Calculated properties

crystal, case, functional, remark, "solute segregation energy, referenced to a substitutional site in bulk HfO2 (negative values favour segregation) [eV]"
substitutional F replacing O at the monoclinic HfO2 (100) twin boundary, "substitution for O, distance to boundary plane 2.2 Å, q = +1, one solute atom every 1.10 nm²", r²SCAN, not checked against measurements; no finite-size charge correction, -0.02